Calculated properties

Formula; Space group; System; Method; Calculated largest energy gap near the Fermi level [eV]; Calculated HOMO-LUMO gap [eV]
WSSe; -; Cr substituting for W in a sheet, 14.3% Cr; GFN1-xTB (tight binding); 1.232; 1.232
SnSi4C5; R3m; -; HSE06@PBE; 1.901; 1.901
spinel Ge3N4; -; -; HSE06@PBE; 3.106; 3.106
GeSi5; Imm2; -; rev-vdW-DF2; 0.621; 0.621